Computed values

rhombohedral Ca$_{3}$Ir$_{2}$Zn (#167) by DFT-r2SCAN → imaginary part of the dielectric constant due to interband transitions at 0.5 eV 9.8, imaginary part of the dielectric constant due to interband transitions at 0.75 eV 8.6, imaginary part of the dielectric constant due to interband transitions at 1 eV 11, imaginary part of the dielectric constant due to interband transitions at 1.25 eV 13, imaginary part of the dielectric constant due to interband transitions at 1.5 eV 16, imaginary part of the dielectric constant due to interband transitions at 2 eV 11